DFT results

| Formula | Space group | Method | Density of electronic states g(E) within roughly 0.2 eV on either side of the Fermi level [states/eV per atom] | Mean carrier speed at the Fermi energy [10⁵ m/s] | Electron spin polarization in an energy window around EF [%] | Maximum atom-resolved spin moment [Bohr magnetons] |
|---|---|---|---|---|---|---|
| AuRh | P-6m2 | r2SCAN+rVV10 | 1.141 | 3.574 | -56.12 | 1.016 |